{"formula": "the gas-phase reaction Ir(mmp)3 → Ir(mmp)2 + mmp", "case": "mmp: 1-methoxy-2-methyl-2-propoxo", "xc": "PBE0-D3(BJ)", "min. d(Ir-O) to the dissociating ligand, reactant structure [Å]": 2.041, "d_max(Ir-O) to the leaving ligand in the reactant [Å]": 2.137, "Σ(Wiberg-Mayer bond orders) to the leaving ligand": 0.73, "q_Bader(leaving ligand) in the reactant [e]": -0.55, "ΔE_elec for dissociation into unrelaxed fragments [kJ/mol]": 469}